First-principles data

With r²SCAN+rVV10, we obtain for Mg(N3)2·6H2O (space group Fmmm) an average QTAIM charge of Mg of 1.79 e, an average QTAIM charge of O of -1.29 e, an average QTAIM charge of N of -0.26 e and an average QTAIM charge of H of 0.63 e.

Calculations on Sr3Ce2ThN6 (space group C2/m) with DFT (r2SCAN) yield an average QTAIM charge of Sr of 1.44 e, an average QTAIM charge of Ce of 1.99 e, an average QTAIM charge of Th of 2.34 e and an average QTAIM charge of N of -1.77 e.

With r²SCAN+U, we obtain for Sr3TiTa2O9 (space group C2/m) an average QTAIM charge of Sr of 1.63 e, an average QTAIM charge of Ti of 2.01 e, an average QTAIM charge of Ta of 2.82 e and an average QTAIM charge of O of -1.39 e.

With r²SCAN+rVV10, we obtain for La5Zn2O2 (space group Ima2) an average QTAIM charge of La of 1.24 e, an average QTAIM charge of Zn of -1.66 e and an average QTAIM charge of O of -1.43 e.